HfO2 in Pca21, Al on Hf's site next to Si on Hf's site, charge 0, spin 1/2, about C1 symmetry, nucleus: Hf with 7 O at 2.05 to 2.41 Å, 2.41 Å from the atom with the most spin by hybrid DFT (HSE06) (remark: a lower, rearranged state exists; the electron may be partly the host's own; the isotropic part lacks core polarization) => isotropic ¹⁷⁷Hf hyperfine coupling a -9.44 MHz, axial ¹⁷⁷Hf hyperfine coupling b (A∥ = a + 2b) -0.49 MHz